{"formula": "In2Ga2PSb3", "sg": "R3m", "xc": "optB88-vdW", "remark": "doubtful: it includes the strain energy of another functional's geometry", "energy of formation [eV/atom]": -0.1}
{"formula": "Ge4S2SeTe", "sg": "Pm", "case": "two-dimensional crystal, 1L", "xc": "GLLB-SC", "remark": "doubtful", "mean electron mass [m_e]": 0.21}